FeInTeO6 (P4_2nm, #102) by r2SCAN+U → mean on site force constant (Fe) 223 N/m, mean on site force constant (In) 287 N/m, mean on site force constant (Te) 687 N/m, mean on site force constant (O) 232 N/m
double perovskite Sr2CoUO6 by r2SCAN+U → mean on site force constant (Sr) 103 N/m, mean on site force constant (Co) 146 N/m, mean on site force constant (U) 688 N/m, mean on site force constant (O) 147 N/m
K6Na3AlSb4 (P63/mmc) by r2SCAN+rVV10 → mean on site force constant (K) 26 N/m, mean on site force constant (Na) 25 N/m, mean on site force constant (Al) 119 N/m, mean on site force constant (Sb) 64 N/m
CaNi4O8 (R-3m, #166) by r2SCAN+U → mean on site force constant (Ca) 115 N/m, mean on site force constant (Ni) 496 N/m, mean on site force constant (O) 248 N/m
CaP (P-62m, #189) by DFT (r2SCAN) → mean on site force constant (Ca) 88 N/m, mean on site force constant (P) 118 N/m
YbCoGa5 (P4/mmm, #123) by DFT (r2SCAN) → mean on site force constant (Yb) 163 N/m, mean on site force constant (Co) 160 N/m, mean on site force constant (Ga) 99 N/m
cubic HfV2O7 (Pa-3, #205) by DFT (r2SCAN) → mean on site force constant (Hf) 328 N/m, mean on site force constant (V) 803 N/m, mean on site force constant (O) 251 N/m
CrSiTe3 (R-3, #148) by r2SCAN+rVV10 → mean on site force constant (Cr) 131 N/m, mean on site force constant (Si) 213 N/m, mean on site force constant (Te) 111 N/m
Ti(TeO3)2 (P2_1/c, #14) by DFT (r2SCAN) → mean on site force constant (Ti) 307 N/m, mean on site force constant (Te) 483 N/m, mean on site force constant (O) 220 N/m
GeV4Te4S4 (F-43m) by DFT (r2SCAN) → mean on site force constant (Ge) 176 N/m, mean on site force constant (V) 167 N/m, mean on site force constant (Te) 116 N/m, mean on site force constant (S) 140 N/m
Ca2Sn (Pnma, #62) by DFT (r2SCAN) → mean on site force constant (Ca) 56 N/m, mean on site force constant (Sn) 72 N/m
NaSn(C2O4)F·H2O (P-1, #2) by r2SCAN+rVV10 → mean on site force constant (Na) 54 N/m, mean on site force constant (Sn) 172 N/m, mean on site force constant (H) 271 N/m, mean on site force constant (C) 869 N/m, mean on site force constant (O) 447 N/m, mean on site force constant (F) 103 N/m